Calculated properties

r2SCAN+rVV10 run on rhombohedral antimony tritelluride [R-3m], Au at an interstitial site (Au_i) finished: distance from the Au atom to its nearest neighbour, Sb (charge -1) = 2.60 Å